Simulation summary

With MACE-MPA-0 (machine-learned potential), we obtain for hexagonal BaAs (P6_3/mmc) a frequency of the lowest Γ-point optical mode (negative values denote imaginary frequencies) of -104.4 1/cm.

With PET-OMat-S (machine-learned potential), we obtain for tetragonal Na2SiMoN4 (I-4) a frequency of the lowest Γ-point optical mode (negative values denote imaginary frequencies) of 132.4 1/cm.

With MACE-MPA-0 (machine-learned potential), we obtain for Sr2Rh4NiSn3 (P-4m2) a frequency of the lowest Γ-point optical mode (negative values denote imaginary frequencies) of 23.42 1/cm.

With r2SCAN, we obtain for a sheet of Bi2O2ClBr (+2% biaxial strain in its plane) a frequency of the lowest Γ-point optical mode (negative values denote imaginary frequencies) of 33.33 1/cm.

Calculations on monoclinic Zr4Cd (C2/m) with PET-OMat-S (machine-learned potential) yield a frequency of the lowest Γ-point optical mode (negative values denote imaginary frequencies) of 84.82 1/cm.

Calculations on hexagonal Zr6SiSb2 (P-62m) with PBEsol yield a frequency of the lowest Γ-point optical mode (negative values denote imaginary frequencies) of 94.29 1/cm.

With r2SCAN, we obtain for monoclinic PbCr2O5 (P2_1/m) (remark: not the ground state) a frequency of the lowest Γ-point optical mode (negative values denote imaginary frequencies) of 35.52 1/cm.

Calculations on hcp Mg (P63/mmc) (+3% biaxial strain in the (0001) plane, other dimensions held) with r2SCAN yield a frequency of the lowest Γ-point optical mode (negative values denote imaginary frequencies) of 132.3 1/cm.

With HSE06+D3(BJ), we obtain for monoclinic C4F12O5Sb2 (C2/c) (at 1 GPa) a frequency of the lowest Γ-point optical mode (negative values denote imaginary frequencies) of 32.71 1/cm.

With PBEsol, we obtain for ScHfP2 (R-3m) a frequency of the lowest Γ-point optical mode (negative values denote imaginary frequencies) of 160.4 1/cm.

Calculations on Ga3Se2S (Immm) with PET-MAD-S 1.6 (machine-learned potential) yield a frequency of the lowest Γ-point optical mode (negative values denote imaginary frequencies) of -79.08 1/cm.

Calculations on orthorhombic LuGeSi (Cmcm) with PBEsol yield a frequency of the lowest Γ-point optical mode (negative values denote imaginary frequencies) of 88.05 1/cm.

With PBEsol, we obtain for rhombohedral BaIrRh2In4 (R-3m) a frequency of the lowest Γ-point optical mode (negative values denote imaginary frequencies) of 68.81 1/cm.

With PET-MAD-S 1.6 (machine-learned potential), we obtain for rhombohedral SrAu4Sb2 (R-3m) a frequency of the lowest Γ-point optical mode (negative values denote imaginary frequencies) of -35.65 1/cm.

With PBEsol, we obtain for SrRh2SiGe (I4mm) a frequency of the lowest Γ-point optical mode (negative values denote imaginary frequencies) of 132.7 1/cm.

With PET-OMat-S (machine-learned potential), we obtain for orthorhombic Li3BrI2 (Imm2) a frequency of the lowest Γ-point optical mode (negative values denote imaginary frequencies) of 41.99 1/cm.

With MACE-MPA-0 (machine-learned potential), we obtain for monoclinic MgTiVO4 (Cm) (remark: not the ground state) a frequency of the lowest Γ-point optical mode (negative values denote imaginary frequencies) of 51.66 1/cm.

Calculations on Hg3S2Se (P-4m2) with Stillinger-Weber (force field) yield a frequency of the lowest Γ-point optical mode (negative values denote imaginary frequencies) of 33.27 1/cm.

With MACE-MPA-0 (machine-learned potential), we obtain for tetragonal RbNa2AgO2 (I4/mmm) a frequency of the lowest Γ-point optical mode (negative values denote imaginary frequencies) of 62.05 1/cm.

Calculations on tetragonal LaAu2Li2 (I4/mmm) with MACE-MPA-0 (machine-learned potential) yield a frequency of the lowest Γ-point optical mode (negative values denote imaginary frequencies) of 55.64 1/cm.

With PBEsol, we obtain for trigonal Zn3Hg3Se5Te (P3m1) a frequency of the lowest Γ-point optical mode (negative values denote imaginary frequencies) of 16.73 1/cm.

Calculations on cubic Fr2KGaCl6 (Fm-3m) with PET-MAD-S 1.6 (machine-learned potential) yield a frequency of the lowest Γ-point optical mode (negative values denote imaginary frequencies) of 37.58 1/cm.

With PBEsol, we obtain for rhombohedral Zr2Au2C (R-3m) a frequency of the lowest Γ-point optical mode (negative values denote imaginary frequencies) of 66.31 1/cm.

With PBEsol, we obtain for monoclinic Ru6AgCu (C2/m) a frequency of the lowest Γ-point optical mode (negative values denote imaginary frequencies) of 116.7 1/cm.